We ran MACE-MPA-0 (machine-learned potential) on a neutral phosphorus self-interstitial in NaSnP (space group #186) (24-atom supercell, elemental reference states) and found that its defect formation enthalpy ΔHf is 1.13 eV.
We ran r2SCAN meta-GGA on a neutral oxygen-site vacancy in α-PbO2-type stannic oxide (space group #60) (48-atom supercell, O-rich conditions) and found that its defect formation enthalpy ΔHf is 4.39 eV.
We ran DFT (PBE) on a neutral gallium-on-boron antisite (site 1 of 2) in GaAl3B2N6 (space group #8) (36-atom supercell, elemental reference states) (remark: doubtful: it includes the strain energy of another functional's geometry) and found that its defect formation enthalpy ΔHf is 1.53 eV.
When a neutral phosphorus-on-arsenic antisite in Al2PAs (space group #156) (36-atom supercell, elemental reference states) is calculated with AM05 (remark: doubtful: it includes the strain energy of another functional's geometry), the defect formation enthalpy ΔHf is -0.23 eV.
We ran r²SCAN+D3(BJ)-ATM+SOC on a neutral sulfur-site vacancy in KAuS (space group #63) (24-atom supercell, elemental reference states) (remark: doubtful: it includes the strain energy of another functional's geometry) and found that its defect formation enthalpy ΔHf is 2.65 eV.
When a neutral Al interstitial in MoAl12 (space group Im-3) (26-atom cell, Mo-rich) is calculated with PET-OMAD-S (machine-learned potential), the defect formation enthalpy ΔHf is 2.16 eV.
We ran optB88-vdW on a neutral tellurium-site vacancy (site 3 of 3) in m-gallium(II) telluride (36-atom supercell, Ga-rich conditions) (remark: doubtful: it includes the strain energy of another functional's geometry) and found that its defect formation enthalpy ΔHf is 1.32 eV.
We ran r2SCAN meta-GGA on a neutral oxygen-site vacancy (site 1 of 2) in strontium sulfite (SrSO3) (space group #11) (30-atom supercell, elemental reference states) and found that its defect formation enthalpy ΔHf is 3.71 eV.
When a neutral lithium-site vacancy in InLiO (space group #123) (24-atom supercell, elemental reference states) is calculated with DFT (PBEsol), the defect formation enthalpy ΔHf is 3.10 eV.
We ran DFT (PBE) on a neutral titanium-site vacancy (site 1 of 2) in Ti3GeO8 (space group #10) (48-atom supercell, elemental reference states) and found that its defect formation enthalpy ΔHf is 14.20 eV.
When a neutral silicon self-interstitial in SnGe2Si5 (space group #160) (32-atom supercell, elemental reference states) is calculated with DFT (PBE) (remark: doubtful), the defect formation enthalpy ΔHf is 2.95 eV.
We ran DFT (PBE) on a neutral Y vacancy in YNiO3 (space group Pnma) (40-atom cell, from the pure elements) and found that its defect formation enthalpy ΔHf is 10.50 eV.
We ran PET-OMat-S (machine-learned potential) on a neutral antimony-site vacancy (site 1 of 2) in Ga3SbAs2 (space group #156) (48-atom supercell, elemental reference states) and found that its defect formation enthalpy ΔHf is 2.21 eV.
We ran DFT-LDA on a neutral germanium-on-silicon antisite in GeSiO4 (space group #4) (24-atom supercell, elemental reference states) (remark: doubtful) and found that its defect formation enthalpy ΔHf is 3.63 eV.
We ran DFT (PBEsol) on a neutral niobium self-interstitial in ilmenite LN (40-atom supercell, elemental reference states) and found that its defect formation enthalpy ΔHf is 1.89 eV.
When a neutral Al-on-Ga antisite in AlGaMgO4 (space group R3m) (28-atom cell, from the pure elements) is calculated with MACE-MPA-0 (machine-learned potential), the defect formation enthalpy ΔHf is -3.16 eV.
When a neutral antimony-site vacancy in In4SbP3 (space group #215) (32-atom supercell, elemental reference states) is calculated with SevenNet-l3i5 (machine-learned potential), the defect formation enthalpy ΔHf is 1.76 eV.
When a neutral Al vacancy (site 2 of 2) in Y2AlN3 (space group R3) (24-atom cell, from the pure elements) is calculated with DFT (PBE) (remark: doubtful: it includes the strain energy of another functional's geometry), the defect formation enthalpy ΔHf is 7.43 eV.
When a neutral aluminum-site vacancy (site 2 of 6) in InAl6P5As2 (space group #44) (28-atom supercell, elemental reference states) is calculated with DFT (PBEsol), the defect formation enthalpy ΔHf is 4.91 eV.
When a neutral yttrium-site vacancy in ScInYGaN4 (space group #10) (32-atom supercell, elemental reference states) is calculated with DFT (PBEsol), the defect formation enthalpy ΔHf is 8.09 eV.
We ran DFT (PBEsol) on a neutral O vacancy (next to 1 Sc and 2 Sn) in Sc4SnO8 (space group C2/m) (26-atom cell, from the pure elements) and found that its defect formation enthalpy ΔHf is 4.69 eV.
When neutral interstitial nitrogen in MgCu4Sn (space group #216) (24-atom supercell, elemental reference states) is calculated with PET-OMat-S (machine-learned potential), the defect formation enthalpy ΔHf is 1.95 eV.
We ran DFT (PBE) on a neutral oxygen-site vacancy (site 3 of 3) in Sn3GeO8 (space group #65) (24-atom supercell, elemental reference states) and found that its defect formation enthalpy ΔHf is 3.42 eV.
When a neutral sulfur-site vacancy (next to 2 Hf and 1 Ti) in HfTiS2Se2 (space group #6) (24-atom supercell, elemental reference states) is calculated with PBE+D3(BJ), the defect formation enthalpy ΔHf is 3.24 eV.